{"formula": "gas-phase reaction CH2CHCHO → CH2CH + HCO", "xc": "r²SCAN+rVV10//PBE0-D3(BJ)", "remark": "not checked against measurements", "reaction enthalpy at 298 K [kJ/mol]": 384.2}
{"formula": "monoanion [BF₂(OH)₂]⁻ in water solution", "case": "tetrahedral, singlet", "xc": "B3LYP-D4/C-PCM with no outer waters", "highest harmonic wavenumber [cm-1]": 3834}